When Pd replacing Zr in monoclinic zirconia in P21/c, monoclinic (charge -3, spin 1/2, about C1 symmetry, nucleus: Zr with 7 O at 1.96 to 2.31 Å, 3.69 Å from the atom with the most spin) is calculated with r2SCAN on HSE06 geometries (remark: hardly checked against measurements for such a metal; the isotropic part is numerically unsure by about 3 MHz; the isotropic part lacks core polarization; in a test radical the isotropic part was over 25% off the all-electron value), the ⁹¹Zr Fermi contact term A_iso is -2.34 MHz.